First-principles data

1. Ni5Co [Cmmm]: EAM (force field) atomic volume 10.9 A^3/atom
2. Cu2AgPd3 [P4/mmm]: SG4 formation energy per atom -0.07 eV atom⁻¹
3. In4CuPd [P4/mmm]: HSE06 calculated band-gap energy 0.00 eV
4. InSb2Te [P-1], -0.5% biaxial strain parallel to (010): PBEsol atomic volume 29.2 A^3/atom
5. ordered Hg0.25Zn0.75Se0.25Te0.75 [R3m], under 3 GPa: r2SCAN unit-cell edge length a 4.238 Å, cell parameter along the c axis 41.94 Å, crystal density 6.557 g/cm^3, average nearest-neighbour interatomic distance 2.560 Å, distance from zinc to the closest atom in its first coordination shell 2.418 Å, longest Zn–X distance (X = first-shell neighbor) 2.601 Å
6. ScLuSe2BrCl [Pmm2]: SevenNet-l3i5+D3(BJ) (machine-learned potential) (remark: without LO-TO splitting) maximum zone-center phonon frequency (no LO-TO splitting) 276 cm-1
7. Al2CdGeSbAs3 [Cm]: PET-OMat-S (machine-learned potential) formation energy per atom -0.20 eV atom⁻¹
8. Pd2AuMg [P4/mmm]: PBEsol calculated band-gap energy 0.00 eV
9. LuCuOS [R-3m]: MACE-MPA-0 (machine-learned potential) (remark: without LO-TO splitting) maximum zone-center phonon frequency (no LO-TO splitting) 464 cm-1
10. Zn2BeS3 [P3m1], under 1 GPa: GW (G0W0@HSE06) calculated lowest direct bandgap 4.666 eV
11. SrAg2SiS3Se [P1]: HSE06 (remark: without LO-TO splitting) maximum zone-center phonon frequency (no LO-TO splitting) 522 cm-1
12. InZn3LaCa [P3m1]: PBEsol (remark: without LO-TO splitting) maximum zone-center phonon frequency (no LO-TO splitting) 192 cm-1
13. ordered HfTaSe0.75S0.25 [I4mm]: HSE06+D3(BJ) atomic volume 18.2 A^3/atom
14. In5GaP4Sb2 [C222]: LDA formation energy per atom -0.16 eV atom⁻¹
15. orthorhombic BaSi2 [Pnma], -2% [010] uniaxial strain: r2SCAN longest Ba–X distance (X = first-shell neighbor) 3.970 Å, mean transverse normal strain 0.642 %
16. ordered Cs0.5K0.5Br0.5I0.5 [R3m]: MS2 (remark: doubtful) harmonic mean of the directional hole effective masses 1.746 m₀
17. AgY2NaSe4 [P2/m]: LDA (remark: doubtful) CBM effective mass 0.56 m₀
18. HgZn2Mg3S6 [P3m1]: r2SCAN lowest q = 0 optical phonon frequency ν_opt (minus sign if imaginary) 26.09 cm-1
19. CuHf5 [P4/mmm]: PBEsol second-order elastic constant C33 156.0 GPa, second-order elastic constant C44 69.54 GPa, Poisson's ratio νH in the Hill approximation 0.306, longitudinal acoustic velocity (polycrystalline average) 3.726 km/s, transverse sound velocity vt of the polycrystalline aggregate 1.968 km/s, ΘD (elastic) 242.2 K
20. IrCuK2H6 [P-3m1]: TASK (remark: doubtful) harmonic mean of the directional hole effective masses 2.937 m₀
21. ordered Cs0.5K0.5CdAs0.25P0.75 [Cm]: PBEsol shear modulus (VRH average) 19.95 GPa, Young's modulus (Voigt–Reuss–Hill average) 49.33 GPa, highest zone-center phonon frequency of the computed cell 297.3 cm-1, formation energy referenced to the P-3m1 phases of CsKCd2P2 and CsKCd2As2 2.240 meV per atom, Poisson's ratio νH in the Hill approximation 0.236, longitudinal acoustic velocity (polycrystalline average) 3.603 km/s
22. ordered Sc0.25In0.5Al0.25N [Amm2], under 10 GPa: LDA calculated band-gap energy 1.59 eV
23. BiSeBr [P63mc], +1.5% biaxial strain parallel to (0001): r2SCAN+D3(BJ)+SOC strain-induced change in total energy 2.729 meV per atom, average in-plane stress (tensile positive) 0.905 GPa
24. Ag2NiLa3 [P4/mmm], lattice fixed to that of Y3NiAg2: r2SCAN near-Fermi-level density of states (DOS, window half-width ≈ 0.2 eV) 0.958 states/eV per atom
25. CuRu4Nb3 [I4/mmm], -2.4% biaxial strain parallel to (001): r2SCAN unit-cell edge length a 4.316 Å, cell parameter along the c axis 12.62 Å, crystal density 10.55 g/cm^3, average nearest-neighbour interatomic distance 2.624 Å, distance from copper to the closest atom in its first coordination shell 2.687 Å, longest Cu–X distance (X = first-shell neighbor) 3.057 Å
26. BiLaRb2S4 [P2/m]: r2SCAN CBM effective mass 0.43 m₀
27. LaCO3F [P-62m], +3.6% shear deformation between [0001] and [11-20]: HSE06 calculated lowest direct bandgap 7.033 eV
28. AlPtGe [F-43m], lattice fixed to that of PtAlSn: PBEsol lowest q = 0 optical phonon frequency ν_opt (minus sign if imaginary) 125.3 cm-1
29. K2CaPbO4 [P2/m]: HSE06 calculated lowest direct bandgap 2.877 eV
30. HgGeSb2 [R-3m], lattice fixed to that of InGeSb2: LAK near-Fermi-level density of states (DOS, window half-width ≈ 0.2 eV) 0.590 states/eV per atom, mean magnitude of the group velocity on the Fermi surface 8.717 10⁵ m/s
31. Sn2SrS3 [P-3m1]: HSE06 calculated lowest direct bandgap 1.000 eV
32. La2Ge2Te [R-3m]: r2SCAN unit-cell edge length a 4.436 Å, cell parameter along the c axis 24.92 Å, crystal density 6.458 g/cm^3, average nearest-neighbour interatomic distance 2.973 Å